Computed values

When gallium aluminum oxide (Ga9Al7O24) (P1, No. 1) is calculated with DFT-r2SCAN, the D_calc is 5.14 g/cm3, the energy above the convex hull of competing phases is 29 meV/atom and the E_coh per atom is 5.56 eV atom⁻¹.
We ran r2SCAN+D4 on vanadium oxide (V2O5) (P4/n, No. 85) and found that its D_calc is 3.51 g/cm3. When V2O5 (Pmmn) is measured, the density is 3.36 g/cm³ (293 K).
We ran DFT-r2SCAN on BaSrAu4O8 (I-4) and found that its D_calc is 9.20 g/cm3, its energy above the convex hull of competing phases is 4 meV/atom and its E_coh per atom is 4.06 eV atom⁻¹.
When TlCrGeSeS3 (R-3, No. 148) is calculated with DFT-r2SCAN, the D_calc is 4.51 g/cm3, the energy above the convex hull of competing phases is 36 meV/atom and the E_coh per atom is 3.61 eV atom⁻¹.